Computed values

According to SevenNet-l3i5+D3(BJ) (machine-learned potential), a carbon dopant on a nitrogen site (next to 3 Ga and 3 In) in Sc3In2GaN6 [#164] (site fraction 1/18) has a substitutional energy of 2.34 eV.
According to PET-OMat-S (machine-learned potential), a titanium dopant on a vanadium site (site 2 of 4) in Nb3V8Al [#156] (site fraction 1/24) has a substitutional energy of 0.32 eV.
At the PET-OMat-S (machine-learned potential) level, a germanium dopant on a sulfur site in indium monosulfide (InS) [#58] (site fraction 1/16) shows a substitutional energy of 2.19 eV.
According to PET-OMat-S (machine-learned potential), a niobium dopant on a vanadium site (next to 6 Se) in Hf3V2Se9Te [#156] (site fraction 1/6) (remark: doubtful: it includes the strain energy of another functional's geometry) has a substitutional energy of -0.62 eV.